First-principles data

compound, symmetry, theory, result
trigonal ordered Hf₀.₅Zr₁.₅N, P3̄m1, r2SCAN+rVV10, bulk modulus 167 GPa
CuAu-I ordered In₀.₅Ga₀.₅As, P4̄m2, "the study of doping limits (r2SCAN+rVV10, against HSE06's band edges)", n-type doping limit (E_CBM − E_F) -0.78 eV; E_pin(p-type) − E_VBM -0.66 eV
rhombohedral B₂CrO₆Sc, R3̄, r2SCAN+U, enthalpy of formation -2.95 eV per atom
Bi2TeO6, Cmce, HSE06+D3, calculated band gap 3.05 eV